Simulation summary

[r2SCAN meta-GGA] ordered Sc₀.₅Al₀.₅N (P2/m, monoclinic): computed min. direct gap = 1.181 eV
[HSE06 hybrid DFT] GeSn₂Se₆ (C2/m, monoclinic): computed min. direct gap = 0.933 eV